[r2SCAN+rVV10 + transition-state theory with a kT/h prefactor] regular C-C bond near the SiO2/4H-SiC interface (polar faces, model 4), 1.1 Å into the 4H-SiC from interface 1, the Si face, (0001), of 4H-SiC against SiO2, total charge 0, reaction: C-C + H2 → C-H + H-C (remark: one path at one site in one model; not checked against measurements): base-10 logarithm of the zero-point-corrected forward rate in s⁻¹ at 125 °C = -29.2, base-10 logarithm of the zero-point-corrected forward rate in s⁻¹ at 400 °C = -11.8, log10(k_rev/s⁻¹) with zero-point energy correction at 125 °C = -28.4, log10(k_rev/s⁻¹) with zero-point energy correction at 400 °C = -11.3
[LC-ωPBE + transition-state theory with a kT/h prefactor] near-interface Si dangling bond with two O and one Si back-bonds at SiO2 on Si(110), 1.4 Å into the amorphous SiO2 from interface 1, total charge 0, reaction: Si• + H2 → Si-H + H (remark: one path at one site in one model; the released atom ends up bonded, not free; the same calculation in HSE06 missed its lab check): base-10 logarithm of the zero-point-corrected forward rate in s⁻¹ at 125 °C = 4.4, base-10 logarithm of the zero-point-corrected forward rate in s⁻¹ at 400 °C = 8.1, log10(k_rev/s⁻¹) with zero-point energy correction at 125 °C = 6.2, log10(k_rev/s⁻¹) with zero-point energy correction at 400 °C = 9.2